DFT results

With r2SCAN with HSE06's shift, we obtain for zinc indium silicon oxide glass (Zn0.46In0.33Si0.21O1.375) (remark: a learned potential made the glass) a n (λ = 633 nm) of 1.927.

Calculations on amorphous Sb23Ge22Te42S13 with r2SCAN with HSE06's shift (remark: a learned potential made the glass; this method failed a lab check: Tauc gap, between like materials) yield a calculated Tauc gap energy ET of 0.623 eV.

With r2SCAN with HSE06's shift, we obtain for Ge-Se-S-As glass (28 at.% Se, 19 at.% S and 8 at.% As, balance Ge) (remark: a learned potential made the glass; this method failed a lab check: Tauc gap, between like materials) a calculated Tauc gap energy ET of 1.02 eV.

With r2SCAN with HSE06's shift, we obtain for amorphous Si47Se53 (remark: a learned potential made the glass; this method failed a lab check: Tauc gap, between like materials) a calculated Tauc gap energy ET of 1.96 eV.

With DFT-r2SCAN, we obtain for ZrAlScON glass (26.2 at.% Zr, 6.5 at.% Al, 5.8 at.% Sc, 43.1 at.% O and 18.5 at.% N) (remark: a learned potential made the glass) a static dielectric constant of 22.7.

Calculations on Ta-Ge-O glass (cation ratio Ta:Ge = 92:8) with r2SCAN+rVV10 (remark: a learned potential made the glass) yield a mass density of 7.311 g/cm3, a tensile modulus of 96.9 GPa, a mean cation coordination number of 5.56, an avg. bond length of 1.942 Å and an energy of formation ΔEf of -2.93 eV per atom.

Calculations on (Hf0.55Zr0.36Si0.09)O2 glass with r2SCAN with HSE06's shift (remark: a learned potential made the glass) yield a calculated Tauc gap energy ET of 5.38 eV and a n (λ = 633 nm) of 2.092.

With r2SCAN+rVV10, we obtain for amorphous Al74Si13Ti13 oxide (remark: a learned potential made the glass) a mass density of 3.125 g/cm3, a tensile modulus of 131 GPa, a mean cation coordination number of 4.61, an avg. bond length of 1.807 Å and an energy of formation ΔEf of -3.18 eV per atom.

Calculations on amorphous In82Mg18 oxide with r2SCAN+rVV10 (remark: a learned potential made the glass) yield a mass density of 6.424 g/cm3, a tensile modulus of 112 GPa, a mean cation coordination number of 5.47, an avg. bond length of 2.140 Å and an energy of formation ΔEf of -1.94 eV per atom.

With r2SCAN with HSE06's shift, we obtain for Se-Te-Ge glass (18 at.% Te and 13 at.% Ge, balance Se) (remark: a learned potential made the glass; this method failed a lab check: Tauc gap, between like materials) a calculated Tauc gap energy ET of 1.19 eV.

With r2SCAN+rVV10, we obtain for amorphous Hf75Y10La8Al7 oxide (remark: a learned potential made the glass) a mass density of 8.440 g/cm3, a tensile modulus of 140 GPa, a mean cation coordination number of 6.39, an avg. bond length of 2.153 Å and an energy of formation ΔEf of -3.73 eV per atom.

Calculations on amorphous Hf38Al37La25 oxide with DFT-r2SCAN (remark: a learned potential made the glass) yield a static dielectric constant of 17.3.

With DFT-r2SCAN, we obtain for HfAlON glass (28.4 at.% Hf, 9.5 at.% Al, 44.8 at.% O and 17.4 at.% N) (remark: a learned potential made the glass) a static dielectric constant of 21.1.

With r2SCAN with HSE06's shift, we obtain for Ta-La-Nb-O glass (cation ratio Ta:La:Nb = 82:12:6) (remark: a learned potential made the glass) a calculated Tauc gap energy ET of 4.65 eV and a n (λ = 633 nm) of 2.109.

With r2SCAN with HSE06's shift, we obtain for aluminum boron silicon oxide glass (Al0.67B0.17Si0.16O1.58) (remark: a learned potential made the glass) a calculated Tauc gap energy ET of 6.12 eV and a n (λ = 633 nm) of 1.604.

Calculations on Si-doped HfO2 glass (14 cation % Si) with r2SCAN+rVV10 (remark: a learned potential made the glass) yield a mass density of 8.420 g/cm3, a tensile modulus of 134 GPa, a mean cation coordination number of 6.01, an avg. bond length of 2.059 Å and an energy of formation ΔEf of -3.61 eV per atom.